DFT results

SiO2 (amorphous), one CO molecule, at one cell's bottleneck, in a ring of 8 Si and 8 O atoms, centred 2.08 Å from the nearest atom of the undisturbed glass, closest contact O to O 2.57 Å, at the transition state
functional: r²SCAN+rVV10
remark: a learned potential made the glass
harmonic wavenumber of the guest with the glass held still (highest mode): 2160 cm-1
harmonic wavenumber of the guest with the glass held still (2nd highest mode): 270 cm-1
harmonic wavenumber of the guest with the glass held still (3rd highest mode): 250 cm-1
harmonic wavenumber of the guest with the glass held still (4th highest mode): 200 cm-1
harmonic wavenumber of the guest with the glass held still (5th highest mode): 160 cm-1